Q: What does LDA give for TaNb4Mo (Cmmm) (+2% uniaxial strain along [100], other dimensions held)?
A: The calculated energy band gap is 0.00 eV.

Q: What does LDA give for W2Al3 (P4/m)?
A: The calculated energy band gap is 0.00 eV.

Task: estimate the HISS result for Rh2CuAl (I4/mmm, No. 139) (in the Pt2CuAl lattice).
Answer: calculated energy band gap 0.00 eV

Task: estimate the B1WC result for ordered HgSe0.75Te0.25 (R3m, No. 160).
Answer: calculated energy band gap 0.00 eV